formula, system, functional, remark, "N 1s BE (vs. E_vac of the adsorbate-free surface, one-point calibration to experiment) [eV]", N 1s core-level shift with respect to the substrate line [eV], initial-state contribution to the N 1s core-level shift relative to the substrate peak [eV], final-state (screening) contribution to the N 1s binding energy shift from the substrate line [eV]
clean β-Si3N4(10-10) surface, "surface N atom (bonded to 3 Si; 2.0 Å below the adsorbate-free surface's top heavy atom) beside reacted acetic acid (split into C2H3O2 (on Si) and H (on N)), 0.76 nm⁻² coverage", r²SCAN ΔSCF on r²SCAN+rVV10 geometries, "its lab check passed, but had no case like this; other products may be lower", 403.13, -0.38, -0.38, 0.00